First-principles data

| Crystal | Space group | Case | Method | Remark | Result |
|---|---|---|---|---|---|
| WTi2 | I4/mmm | -1.5% biaxial strain in the (001) plane | optB88-vdW | - | N(E) within ~0.2 eV of EF 1.636 states/eV per atom; average vF 2.873 10⁵ m/s |
| PdPt3Mo2 | Pmm2, No. 25 | (001) in-plane biaxial strain of -1% | DFT (PBE) | - | N(E) within ~0.2 eV of EF 0.608 states/eV per atom |
| Nb2TiHfN4 | P2/m, No. 10 | (001) plane strained biaxially by +1.5%, remaining dimensions unchanged | DFT (PBE) | - | N(E) within ~0.2 eV of EF 0.433 states/eV per atom; E(ε) − E(0) 9.245 meV per atom; average in-plane stress (σxx + σyy)/2 (tensile > 0) 9.143 GPa |
| Pb4AuRh | I422, No. 97 | -1.6% uniaxial strain parallel to [110] | r2SCAN meta-GGA | - | N(E) within ~0.2 eV of EF 0.483 states/eV per atom |
| Mg2Li | P-3m1, No. 164 | +1.5% uniaxial strain parallel to [11-20] | r2SCAN meta-GGA | - | N(E) within ~0.2 eV of EF 0.399 states/eV per atom |
| InBSb2 | P-4m2, No. 115 | +3% uniaxial strain parallel to [001] | r2SCAN meta-GGA | doubtful | N(E) within ~0.2 eV of EF 0.099 states/eV per atom |
| Fe5Y | P6/mmm, No. 191 | - | PW91 | - | N(E) within ~0.2 eV of EF 0.880 states/eV per atom; electron spin polarization in an energy window around EF 2.21 %; maximum local spin moment 1.977 μB |
| VNb3N4 | P-6m2, No. 187 | - | r2SCAN meta-GGA | - | N(E) within ~0.2 eV of EF 0.113 states/eV per atom |
| C15 ZrV2 | Fd-3m | -3.6% biaxial strain in the (001) plane, other dimensions held | AM05 | - | N(E) within ~0.2 eV of EF 1.605 states/eV per atom; E(ε) − E(0) 43.91 meV per atom; average in-plane stress (σxx + σyy)/2 (tensile > 0) -13.37 GPa |
| alpha-WP2 | - | -2.25% uniaxial strain parallel to [100] | DFT (PBEsol) | - | N(E) within ~0.2 eV of EF 0.259 states/eV per atom; E(ε) − E(0) 9.731 meV per atom; uniaxial stress σ (positive in tension) -9.652 GPa |
| PtGaAl | R-3m | on the lattice of AuGaAl | RPBE | - | N(E) within ~0.2 eV of EF 0.390 states/eV per atom |
| Se | Pbam | - | DFT-LDA | doubtful | N(E) within ~0.2 eV of EF 0.462 states/eV per atom; average vF 9.101 10⁵ m/s |
| BiLaSr2O6 | P4/mmm, No. 123 | - | vdW-DF2 | doubtful | N(E) within ~0.2 eV of EF 0.277 states/eV per atom |
| dhcp Al | P63/mmc, No. 194 | - | DFT (PBEsol) | - | N(E) within ~0.2 eV of EF 0.401 states/eV per atom |
| Ta3Nb2C5 | R-3m | +1% biaxial strain in the (0001) plane, other dimensions held | r2SCAN meta-GGA | - | N(E) within ~0.2 eV of EF 0.345 states/eV per atom; E(ε) − E(0) 5.126 meV per atom; average in-plane stress (σxx + σyy)/2 (tensile > 0) 7.503 GPa |
| ZnZrH6 | R-3m | at 20 GPa | DFT-LDA | doubtful | N(E) within ~0.2 eV of EF 0.079 states/eV per atom |